At the optB88-vdW//rev-vdW-DF2 level, SiHI2 on the Si-terminated (110) surface of Mo3Si precovered with 4.4 Cl/nm² (lateral cell area: 1.35 nm²) (remark: the same calculation in rev-vdW-DF2 missed its lab check on clean surfaces; the layer rearranges into a higher form than its reference, and a lower one may exist) shows a ΔEf (vs. HI(g), SiH4(g), H2(g)) of -3.46 eV.

At the rev-vdW-DF2 level, the reaction Cu(dmap)2* → Cu(dmap)* + dmap* on Al-terminated θ-CuAl2(001) precovered with 2.7 CH3CH(CH2)CH3 per nm² (1.83 nm² cell, dmap: 1-dimethylamino-2-propoxide) (remark: this method missed its lab check on clean surfaces' barriers; the surface itself rearranges; the layer rearranges into a higher form than its reference, and a lower one may exist; the search may have missed a lower arrangement of the layer; any barrier to entering the layer is left out) shows a transition-state level on the energy profile, with the gas-phase reactant as zero of -4.02 eV.

At the BEEF-vdW on rescaled rev-vdW-DF2 geometries level, Ti in place of one N atom in the top plane of the TiN(100) surface (Ti relaxes off the site) (remark: the same calculation in rev-vdW-DF2 missed its lab check on pure metals; magnetic, but relaxed without spin; metastable, as the impurity lies lower away from the site) shows an E_sub(Ti_N), references solid Ti and gaseous NH3 − 3/2 H2 of 4.41 eV.

According to DFT (r2SCAN), gold at an interstitial site (Au_i) in GaAs (spin magnetic moments of 1 and 0 μB in charge states 0 and -1, respectively, metastable in charge state -1) (remark: one charge is never the lowest (negative U)) has a total mass-weighted distortion ΔQ (0/-1) of 5.51 amu^½ Å and a largest atom displacement on changing charge state, 0/-1 of 0.40 Å.

At the r2SCAN on HSE06 geometries level, a copper-for-zinc substitution neighboring a nitrogen-for-oxygen substitution (CuZn–NO) in ZnO (charge -1, spin 1/2, about C3v symmetry, nucleus: N with 1 Cu at 1.87 Å and 3 Zn at 1.92 Å, part of the defect, 1.87 Å from the atom with the most spin) (remark: in a test radical the isotropic part was over 25% off the all-electron value) shows a ¹⁴N Fermi contact hyperfine constant of 24.8 MHz and a dipolar hyperfine coupling T of ¹⁴N (A∥ = A_iso + 2T) of 11.2 MHz.

At the r2SCAN+rVV10 on rev-vdW-DF2 geometries level, an ordered monolayer of the alcohol C12H26O (R-OH → RO* + H*, R = dodecyl, H* on a surface anion) on bare rutile GeO2(110) (remark: this kind of calculation missed its lab check; sensitive to the slab's thickness; at one density or more, protons moved, so the layer isn't quite the equation's product) shows a packing density with the lowest energy per molecule among 2.8, 3.74 and 4.2 of 2.80 molecules/nm².

At the r2SCAN+rVV10//rev-vdW-DF2 level, Si2Cl6* → 2 SiCl3* at the Co/Si-terminated CoSi(100) surface covered beforehand by 3.4 CO per square nanometre (lateral cell area: 1.17 nm²) (remark: the same calculation in rev-vdW-DF2 missed its lab check on clean surfaces' barriers; any barrier to entering the layer is left out; only an estimate, as no saddle converged; the slab's lower magnetic state isn't used) shows a transition-state level on the energy profile, with the gas-phase reactant as zero of -0.25 eV.

At the HSE06 on r2SCAN+rVV10 geometries level, a substrate-free ZrO2 film with a thickness of 6 cation layers, cut parallel to the (100) plane of the polar Pca21 crystal (bulk P along [001], NH3 surface density of 2 per 26 Å² on each of the two faces) (remark: not checked against measurements; the bare film is only metastable) shows a mean NH3 uptake energy per molecule, relative to the adsorbate-free film (negative if downhill) of -0.653 eV.

At the optB86b-vdW level, a stack of MoSe2, WSe2 and WSe2 (bottom to top) in AbA BaB AbA stacking (sites lettered from the bottom, anions in capitals, strained to a common lattice) (remark: not checked against measurements; sensitive to the choice of valence shells) shows an interlayer binding energy Eb per interface of 25.32 meV Å⁻².

According to DFT (r2SCAN), an interstitial Pd atom in amorphous hydrogenated silicon carbonitride, a-SiCN:H, containing 39 at.% H (charge q = -1, EF − E_VBM = Eg/2, mean of the per-cell minimum-energy sites) (remark: not checked against measurements; the glass is a bond-switching model) has an E_sol (ref. bulk Pd) of 2.05 eV and a solution energy with a gas-phase Pd atom as reference of -2.04 eV.

At the RPBE ΔSCF on r2SCAN+rVV10 geometries level, a C atom (in C8H12Pt; bonded to H and 2 C, and to Ru of the surface; C-C 1.46 to 1.47 Å, C-surface Ru 2.16 Å) of reacted Pt(MeCp)Me3 (split into C8H12Pt (on Al and Ru), CH3 (on Al and Ru) and H (on Ru)) on pristine RuAl (110) facet (1.00 nm⁻² coverage) (remark: not checked against measurements; other products may be lower) shows a core-level C 1s binding-energy shift (relative to C bonded to H, 2 C and Pt in gaseous Pt(MeCp)Me3, C-C 1.43 Å, C-Pt 2.33 Å, after adding the adsorbate-free surface's work function) of -0.92 eV.

According to r2SCAN on HSE06 geometries, La on Hf's site next to La on Hf's site in HfO2 (Pca21) (charge -1, spin 1/2, about C1 symmetry, nucleus: O with 3 Hf at 2.07 to 2.14 Å, 2.68 Å from the atom with the most spin) (remark: this charge is never the stable one; the defect's images may have set the spin's place; the electron may be partly the host's own) has a quadrupolar coupling constant χ of oxygen-17 of 0.97 MHz and a Voronoi spin population of the atom of 0.047 electrons.

At the HSE06 on r2SCAN geometries level, an O atom (bonded to 4 Zn; to 5 Zn without the defect; 3.28 Å from the defect) at interstitial H (charge -1; as a hydroxyl; nearest metals Zn at 2.4 Å, Zn at 2.5 Å, Zn at 2.6 Å, Zn at 2.6 Å and Zn at 2.8 Å) in amorphous Ga-Zn oxide (Ga:Zn = 1:5) (remark: such values missed their lab check; a learned potential made the glass; it may ionize in a larger cell; metals trap two of the electrons, and in HSE06 such forms are almost never as stable as charge +1; includes a lasting rearrangement of the glass) shows an electric quadrupole coupling constant C_Q of the O-17 nucleus of -2.51 MHz.

At the DFT (r2SCAN) level, the Σ41 (540)[001] symmetric tilt grain boundary in CsCl-type IrAl (remark: not checked against measurements) shows a bulk work of separation W_sep for the same planes as the GB of 4.30 J m⁻².

At the HSE06 band edges on the r2SCAN+rVV10 line-up level, a shorted capacitor of polar (Pca21) Hf0.5Zr0.5O2 (001) between Ti-ended TiN(111) electrodes (8 cation planes thick, ordered alloy, at +1% biaxial strain, rock-salt TiN strained to fit the film, abrupt single-domain model, polarization counted from cubic fluorite) (remark: this method missed its lab check) shows an electron barrier height for polarization directed away from the interface of 1.23 eV, an n-type SBH (polarization into the interface) of 1.12 eV, a p-type Schottky barrier with polarisation pointing away from the interface of 4.54 eV and a hole Schottky barrier height with polarization pointing toward the interface of 4.65 eV.

At the harmonic transition-state theory on optB88-vdW//rev-vdW-DF2 level, CH3OH* → CH3O* + H* on Ru(0001) with 1.3 1,5-cyclooctadiene molecules per nm² preadsorbed (1.59 nm² cell, cod: 1,5-cyclooctadiene) (remark: the same calculation in rev-vdW-DF2 missed its lab check on clean surfaces' barriers; any barrier to entering the layer is left out) shows a log10(sr) at 300 °C, with sr the reactive sticking coefficient without blocking by the layer of -2.1.